First-principles data

Crystal	Symmetry	Case	Functional	Remark	D(E) averaged from about 0.4 eV below to about 0.4 eV above EF [states/eV per atom]
Mo2 Zr1	I4_1/amd, #141	neutral zirconium vacancy defect (Vac_Zr), under -0.8% of biaxial strain in the (001) plane, 24-atom cell	DFT (PBEsol)	-	0.859
NaPt3B	P6/mmm	-	rSCAN	-	0.272
Mo2 Nb1 S8 W1	Pmm2, #25	-	r2SCAN+rVV10	-	0.280
C1 N1 Nb2	P4/mmm, #123	-	rVV10	doubtful	0.489